Simulation summary

| Compound | Symmetry | Case | Theory | Remark | Result |
|---|---|---|---|---|---|
| RhGa4 | P-421c, No. 114 | - | SCAN | doubtful: it includes the strain energy of another functional's geometry | heat of formation -0.34 eV/atom |
| MoRhPt | I4mm, No. 107 | (110) surface plane, 5.8 Å slab | r2SCAN+SOC | - | γ_surf 2.77 J/m^2 |
| YTi2Co2 | I4/mmm, No. 139 | (100) surface plane, 4.1 Å slab | r2SCAN+rVV10 | - | near-Fermi-level density of states (DOS, window half-width ≈ 0.2 eV) 0.844 states/eV per atom |
| HfGeN2O | Cm, No. 8 | S-for-N substitution (SN) (next to 2 Ge and 1 Hf), 1 of 14 replaced | DFT-HSE06 | - | calculated largest energy gap near the Fermi level 2.794 eV; calculated energy of the lowest unoccupied state relative to the highest occupied state 0.000 eV |
| Au5In2Sb2 | P-3m1, No. 164 | (11-20) surface plane, 6.1 Å slab | DFT-r2SCAN | - | average nearest-neighbor distance 2.737 Å; separation of the film's two opposite outermost atomic planes 4.540 Å; minimum distance between any two atoms 2.687 Å |
| ZnSnGe2O7 | C2, No. 5 | Si-for-Sn substitution (SiSn), 1 of 4 replaced | HISS | - | calculated largest energy gap near the Fermi level 5.490 eV; calculated energy of the lowest unoccupied state relative to the highest occupied state 5.490 eV |
| CrAu8Ag2 | P-1, No. 2 | (100) surface plane, 9.8 Å slab | DFT-r2SCAN | not the ground state | work function φ 4.85 eV |
| HfPt2Cu | - | (100)-oriented film, t_film ≈ 8 Å, surface ∥ parent {110}_tet | MS-B86bl | - | near-Fermi-level density of states (DOS, window half-width ≈ 0.2 eV) 0.836 states/eV per atom |
| Tl2ZnSnSe4 | I-42m, No. 121 | (100) surface plane, 12.0 Å slab | DFT-PBEsol | - | γ_surf 0.20 J/m^2 |
| SrCa2Zn2 | P4/mbm, No. 127 | - | DFT-PBEsol | - | near-Fermi-level density of states (DOS, window half-width ≈ 0.4 eV) 0.808 states/eV per atom |
| Hf2WIrO8 | Cmm2, No. 35 | - | DFT-HSE06 | - | near-Fermi-level density of states (DOS, window half-width ≈ 0.4 eV) 0.120 states/eV per atom |
| InGaSSe | Pmn21 | - | DFT-r2SCAN | doubtful: it relaxed to a cell whose proportions differ from the given one's by over 8% | Debye temperature derived from elastic moduli 212.2 K |